A C atom (bonded to H and 2 C, and to Si of the surface) of intact adsorbed Pt(MeCp)Me3 on clean β-Si3N4(0001) slab (surface coverage 0.67 nm⁻²) was studied in r2SCAN ΔSCF on r2SCAN+rVV10 geometries (remark: not checked against measurements; the surface is metastable, as it has a lower form; partly dissociated, with a bond stretched by over 18%; at best metastable, as a reacted form is lower), where its core-level C 1s binding-energy shift (relative to C bonded to H, 2 C and Pt in gaseous Pt(MeCp)Me3, 1.41, 1.43 and 2.33 Å from its heavy neighbours) equals -0.44 eV, its initial-state part of the C 1s shift (relative to C bonded to H, 2 C and Pt in gaseous Pt(MeCp)Me3, 1.41, 1.43 and 2.33 Å from its heavy neighbours) equals 0.37 eV and its final-state (screening) part of the C 1s shift (relative to C bonded to H, 2 C and Pt in gaseous Pt(MeCp)Me3, 1.41, 1.43 and 2.33 Å from its heavy neighbours) equals -0.81 eV.
Within PBEsol ΔSCF on r2SCAN+rVV10 geometries, a C atom (bonded to 3 H and C; 1.1 Å above the adsorbate-free surface's top heavy atom; one of 2 alike) of intact adsorbed SiH2(NEt2)2 on dried a-SiO2 with strained, exposed Si atoms and 1.4 free OH groups per nm² (surface coverage 0.69 nm⁻²) (remark: not checked against measurements; one small patch, and a learned potential made the glass; the surface is metastable, as it has a lower form; at best metastable, as a reacted form is lower) is found to have a core-level C 1s binding-energy shift relative to C bonded to 3 H and C in gaseous SiH2(NEt2)2 of 0.43 eV.
A C atom (in a molecule with no bond to the surface; bonded to 2 H and 2 C) of intact adsorbed (3-aminopropyl)triethoxysilane on (0001)-oriented α-Al2O3 with its surface hydroxylated to 15.3 bridging OH per nm² (surface coverage 0.73 nm⁻²) was studied in r2SCAN ΔSCF on r2SCAN+rVV10 geometries (remark: not checked against measurements), where its core-level C 1s binding-energy shift (relative to C bonded to 2 H and 2 C in gaseous APTES) equals -0.17 eV, its initial-state part of the C 1s shift (relative to C bonded to 2 H and 2 C in gaseous APTES) equals 0.55 eV and its final-state (screening) part of the C 1s shift (relative to C bonded to 2 H and 2 C in gaseous APTES) equals -0.72 eV.
Within PBEsol ΔSCF on r2SCAN+rVV10 geometries, a C atom (in C3H5O2; bonded to 3 H and C) of reacted EtCOOH (split into C3H5O2 (on Zr) and H (on O)) on bare (-111) surface of monoclinic ZrO2 (surface coverage 0.75 nm⁻²) (remark: not checked against measurements; other products may be lower) is found to have a C 1s CLS vs. C bonded to 3 H and C in gas-phase propionic acid of -0.89 eV.
Within r2SCAN ΔSCF on r2SCAN+rVV10 geometries, a C atom (in C8H22N2Si; bonded to 3 H and C; C-C 1.53 Å) of reacted SiH2(NHtBu)2 (turned into C8H23N2Si (with H from the slab, on Ru)) on 1 ML H(fcc)/Ru(0001) (surface coverage 0.63 nm⁻²) (remark: not checked against measurements; other products may be lower; the hole is probably overscreened in this small cell) is found to have a core-level C 1s binding-energy shift (relative to C bonded to 3 H and C in gaseous SiH2(NHtBu)2, after adding the adsorbate-free surface's work function) of -0.45 eV and a final-state (screening) part of the C 1s shift (relative to C bonded to 3 H and C in gaseous SiH2(NHtBu)2, after adding the adsorbate-free surface's work function) of -1.63 eV.
Within HSE06 ΔSCF, a C atom (bonded to 1 H at 1.11 Å and 3 Si at 1.94 to 1.99 Å; bonded to the added H; 6.9 Å into the 4H-SiC from the other interface) at interstitial H (charge +1; 7.3 Å into the 4H-SiC from the interface) in a stack of nitrided SiO2 on 4H-SiC(11-20) (remark: atoms' shifts narrowly missed their lab check; one small model of the interface) is found to have a ΔBE(C 1s) vs. the interior average of defect-free 4H-SiC of 1.58 eV.
A C atom (in a molecule with no bond to the surface; bonded to 3 H and C; one of 2 alike) of intact adsorbed Ru(EtCp)2 on hydroxylated m-HfO2(-111) slab with 2.3 singly coordinated and 2.3 bridge-bonded OH groups per nm² of surface (surface coverage 0.76 nm⁻²) was studied in r2SCAN ΔSCF on r2SCAN+rVV10 geometries (remark: not checked against measurements), where its core-level C 1s binding-energy shift (relative to C bonded to 3 H and C in gaseous Ru(EtCp)2) equals -0.45 eV, its initial-state part of the C 1s shift (relative to C bonded to 3 H and C in gaseous Ru(EtCp)2) equals 0.54 eV and its final-state (screening) part of the C 1s shift (relative to C bonded to 3 H and C in gaseous Ru(EtCp)2) equals -0.99 eV.
Within PBEsol ΔSCF on r2SCAN+rVV10 geometries, a C atom (in a molecule with no bond to the surface; bonded to N and 2 C; C-N 1.37 Å, C-C 1.40 to 1.41 Å) of intact adsorbed benzotriazole on Si(100)-2×1 surface saturated with H–Si–Si–OH dimers, all oriented the same way within a row (surface coverage 0.85 nm⁻²) (remark: not checked against measurements; the surface is metastable, as it has a lower form) is found to have a core-level C 1s binding-energy shift (relative to C bonded to N and 2 C in gaseous benzotriazole, 1.38, 1.40 and 1.41 Å from its heavy neighbours) of -0.48 eV.